Compound; Space group; System; Method; Remark; Result
Li2SrAsH; Cmcm; (100) surface, 6.3 Å film; r2SCAN meta-GGA; -; specific surface energy 0.7 J/m2
tetragonal Ba4BrSbTe2 (100) surface; I4/mmm; film thickness 10.3 Å; r2SCAN meta-GGA; -; specific surface energy 0.3 J/m2
rhombohedral Cd4MgSe2Te3; R3m; -; BEEF-vdW; doubtful: it includes the strain energy of another functional's geometry; heat of formation -0.6 eV/atom
Zn7Se6Te; Imm2; neutral Cu interstitial, 28-atom cell, from the pure elements; DFT (PBEsol); -; energy of formation 2.3 eV
tetragonal Al3Y4Zn; P4/mmm; Hf dopant on an Y site (Hf(Y)) (next to 4 Al and 4 Zn), 6.25% Hf substitution; SG4; -; average DOS within approximately ±0.4 eV of the Fermi level 0.580 states/eV per atom
LuNi; -; (010) film, about 8 Å thick, with Sc for the outermost Lu; BEEF-vdW; -; average DOS within approximately ±0.2 eV of the Fermi level 0.817 states/eV per atom
Ti2Sn; P63/mmc; (10-10) surface, 4.1 Å film; r2SCAN meta-GGA; -; "mean NN distance 2.779 angstrom; film thickness t from the outermost nuclear positions 3.086 angstrom; minimum nearest-neighbour distance 2.764 angstrom"
cubic Ba2MgO6Se; Fm-3m; -; r2SCAN+D4; -; computed E_g 1.6 eV